Simulation summary

At the r2SCAN level, potassium in an interstitial position in Be3ZnO4 [#121] (remark: with one Be atom pushed out of its site, may include the filling of a band) shows a binding energy (BE) of one additional K atom of -7.39 eV and a voltage for inserting one potassium atom of -7.39 V. According to r2SCAN, potassium in an interstitial position in scandia (Sc2O3) [#167] (remark: with one Sc atom pushed out of its site, with the framework broken) has a binding energy (BE) of one additional K atom of -5.17 eV.